Calculated properties

formula, case, method, remark, percentage of sites whose stable charge state is +1 [%], percentage of sites whose stable charge state is -1 [%]
interstitial H in amorphous In-Ga-Zn oxide (In:Ga:Zn = 2:1:1), "32 sampled sites that can trap electrons, Fermi level at the conduction band minimum", DD-PBE0, a learned potential made the glass, 91, 9